DFT results

YAuGa in #12 by r²SCAN -> real part of the relative permittivity at 633 nm -3.7, absorptive part ε2 of the complex permittivity for 633 nm light 16
δ-molybdenum mononitride in #186 by r²SCAN -> real part of the relative permittivity at 633 nm -3.1, absorptive part ε2 of the complex permittivity for 633 nm light 20
TaRh6Sn in #123 by r²SCAN -> real part of the relative permittivity at 633 nm 4.9, absorptive part ε2 of the complex permittivity for 633 nm light 32
ZrCoGa5 in #123 by r²SCAN -> real part of the relative permittivity at 633 nm 3.0, absorptive part ε2 of the complex permittivity for 633 nm light 19